First-principles data

Calculations on Mg_Ag (next to 12 Ag) in Ag3Cu4 in R-3m (16.7% Mg) with DFT (r2SCAN) yield a lattice parameter along the a axis of 2.770 Å, a c lattice constant of 44.99 Å, a ⟨d⟩ from the doped site to its 12 NNs of 2.835 Å and a change in cell volume per atom of 0.677 %.